* MgTiCl6 (P-3): r2SCAN energy relative to the R-3 order -27.20 meV/atom
* trigonal Cu1 F6 Rh1 (P-3, trigonal): HSE06 (remark: doubtful: it includes the strain energy of another functional's geometry) energy relative to the R-3 order 13.67 meV/atom